Calculated properties

Compound; Space group; Case; Theory; Remark; Result
In3AlN2As2; C2; -; DFT (LDA); -; volume 18.9 Å³/atom
TiMnCoSn; F-43m; -1.5% biaxial strain in the (001) plane; HISS; -; "computed smallest direct gap 1.788 eV; energy relative to the unstrained cell 8.461 meV/atom; mean in-plane stress, positive in tension -6.910 GPa"
SrCuIn3; I4mm; on the lattice of LaCuIn3; DFT-HSE06; -; computed band gap 0.00 eV
BaSrMo2O8; I-4m2; -; DFT-r2SCAN; -; formation energy -2.72 eV/atom
WCrSi2C4; P3m1; on the lattice of WMoSi2C4; rev-vdW-DF2; -; magnetic moment 0.23 μB/atom
LiGaTe2; P-4m2; -; PET-MAD-S 1.6+D3(BJ) (machine-learned potential); -; volume 28.9 Å³/atom
Na2Bi2O2SSe; P4mm; +1.5% uniaxial strain along [001], other dimensions held; DFT-r2SCAN; -; "energy relative to the unstrained cell 1.258 meV/atom; uniaxial stress, positive in tension 1.391 GPa"
YNi4Ga; Cmmm; -; DFT-PBEsol; -; lowest optical phonon at the zone centre (negative if imaginary) 110.1 cm⁻¹
Cs2Au2ZnHgTe4; C222; -; TASK; -; hole mass (harmonic mean over directions) 0.685 m_e
Hf2SiN; P63/mmc; -; BEEF-vdW; without LO-TO splitting; highest zone-center phonon 513 cm-1
GaSeF; C2/m; -; DD-RSH-CAM; -; computed band gap 3.96 eV
BaCuZnIn; R3m; on the lattice of BaPtZnIn; DFT-r2SCAN; -; "resistivity times mean free path, ρλ (in the basal plane) 14.81 10⁻¹⁶ Ω m²; resistivity times mean free path, ρλ (along c) 21.38 10⁻¹⁶ Ω m²"
Zr3WO8; P1; -; DFT-HSE06; doubtful; computed band gap 0.68 eV
SnC2N4; Pn-3m; -; PET-MAD-S 1.6+D3(BJ) (machine-learned potential); -; lowest optical phonon at the zone centre (negative if imaginary) -168.2 cm⁻¹
Au2Al2Se3Te; C2; -; DFT-r2SCAN; without LO-TO splitting; highest zone-center phonon 365 cm-1
Fe3CoNi2Ge2; Fmmm; -; DFT-PBEsol; -; bulk modulus 208 GPa